According to PET-OMat-S (machine-learned potential), TiGa2Al [I4/mmm] (remark: without LO-TO splitting) has a maximum zone-center phonon frequency (no LO-TO splitting) of 334 cm-1.
According to DFT-PBEsol, Ag3Ga [Pm-3m, #221] (remark: without LO-TO splitting) has a maximum zone-center phonon frequency (no LO-TO splitting) of 171 cm-1.